DFT results

RPBE on r²SCAN geometries run on MoP [P-6m2], dissolved Zn, rich limits set by the pure elements or spontaneous vacancies, ignoring other compounds (remark: the same calculation in r2SCAN missed its lab check) finished: equilibrium activation energy for diffusion by the P vacancy mechanism, relative to its most stable site (Mo-rich limit) = 3.37 eV, equilibrium activation energy Q for diffusion via P vacancies in the P-rich limit, measured from its lowest-energy site = 5.23 eV